formula	space group	case	method	remark	result
NbSe2Te2W	P3m1	-0.8% equibiaxial strain in (0001)	rev-vdW-DF2	-	strain energy E_s 1.729 meV atom⁻¹; average in-plane stress (tensile positive) -1.336 GPa
CoPdSi2	P21	-	r2SCAN meta-GGA	-	DOS within ~0.2 eV of E_F 0.409 states/eV per atom
ordered In0.5Ga0.5N	P4/mmm	-	r2SCAN meta-GGA	doubtful	DOS within ~0.2 eV of E_F 0.060 states/eV per atom
AlAs4Ga6P3	R3m	-	GFN1-xTB (tight binding)	without LO-TO splitting	maximum zone-center phonon frequency (no LO-TO splitting) 343 cm⁻¹
Al2NbTi	P4/mmm	-	PW91	-	DOS within ~0.2 eV of E_F 0.669 states/eV per atom
Br2Ni	-	two-dimensional structure, uniaxial strain ε_yy = +2%, y in-plane and ⊥ shortest lattice vector	HSE06 hybrid DFT	-	maximum spin magnetic moment on a single atom 1.523 μB
Ga2NP	P3m1	(0001) in-plane biaxial strain of -1.5%, no out-of-plane cell relaxation	DFT (PBEsol)	-	DOS within ~0.2 eV of E_F 0.084 states/eV per atom; strain energy E_s 5.970 meV atom⁻¹; average in-plane stress (tensile positive) -4.166 GPa
As7Ga5In2	P1	-2.4% equibiaxial strain in (100)	r2SCAN meta-GGA	-	volume 23.5 Å³ per atom
CsSi	I41/acd	+1.5% equibiaxial strain in (100)	DFT (PBEsol)	-	c 18.49 Å; ρ 3.683 g cm⁻³; average nearest-neighbor distance 3.057 Å; shortest Si nearest-neighbour distance 2.426 Å; maximum first-shell bond length around silicon 2.438 Å; lattice strain perpendicular to the (100) planes -1.222 %
AgAu2Sn	Pmm2	+3.6% uniaxial strain along [010]	DFT-LDA	-	volume 17.9 Å³ per atom
AgBr2In	P-3m1	(0001) in-plane biaxial strain of +4.5%, no out-of-plane cell relaxation	DFT (PBE)	-	calculated min. direct gap 1.646 eV
hcp Co	P63/mmc	+1.2% biaxial strain in the (0001) plane	PET-OMat-S (machine-learned potential)	without LO-TO splitting	maximum zone-center phonon frequency (no LO-TO splitting) 265 cm⁻¹
Co3Cu2Ni3	P-4m2	-	DFT (PBE)	-	calculated energy band gap 0.00 eV
AgNaTe	Pnma	at 8 GPa	PBEsol+D3(BJ)	-	volume 20.3 Å³ per atom
O5SbTa	I4mm	at 3 GPa	LAK	-	calculated energy band gap 2.44 eV
AlIn4N6Sc	Cm	ε_[100] = +2%, uniaxial	DFT (PBE)	-	maximum first-shell bond length around aluminum 2.000 Å; average transverse strain -0.618 %
Ti5RhAl10	P4mm	-	PET-OMat-S (machine-learned potential)	-	stiffness matrix element C44 85.45 GPa; Poisson's ratio from the Hill-averaged bulk and shear moduli 0.246; longitudinal wave speed c_L in a polycrystal 7.099 km/s; speed of sound (shear waves, polycrystal) 4.120 km/s; Debye characteristic temperature from elastic data 543.2 K
As2Ga3Sb	I-4m2	-	PBE0	-	calculated min. direct gap 1.191 eV
SiGe	Pmma	at 3 GPa	DFT (PBE)	-	calculated min. direct gap 0.543 eV
Ag6InSn	P4/mmm	-	r2SCAN+D3(BJ)	doubtful: it includes the strain energy of another functional's geometry	formation enthalpy 0.00 eV per atom
ordered Sn0.25Ge0.25Si0.5O2	Cmm2	-2% equibiaxial strain in (001)	optB86b-vdW	-	hole effective mass m_h* harmonically averaged over directions 1.335 m₀
GaN8Y7	P3m1	at the lattice parameters of In7GaN8	DFT (PBEsol)	-	hole effective mass m_h* harmonically averaged over directions 2.241 m₀
ordered Ge0.75Sn0.25	P2/m	-	PET-OMat-S (machine-learned potential)	-	formation enthalpy 0.05 eV per atom
GeNi2	P63/mmc	at 5 GPa	r2SCAN meta-GGA	-	DOS within ~0.2 eV of E_F 0.569 states/eV per atom